DFT results

At the HSE06 hybrid DFT level, the (10-11) surface of CoSb2O6 (P-31m) (9.4 Å film) (remark: not the ground state) shows a valence band maximum below the vacuum level of 7.98 eV. According to sX-LDA, the (010) surface of strontium magnesium hydride SrMgH<sub>4</sub> (Cmc2<sub>1</sub>, No. 36) (13.3 Å film) has a valence band maximum below the vacuum level of 5.39 eV. At the r²SCAN+D3(BJ) level, a sheet of ZrTeS4 (P2/m) (1 layer) shows a valence band maximum below the vacuum level of 6.20 eV. At the AM05 level, the (010) surface of TiRb<sub>2</sub>Br<sub>4</sub>I<sub>2</sub> (C2/m, No. 12) (3.7 Å film) shows a valence band maximum below the vacuum level of 5.64 eV.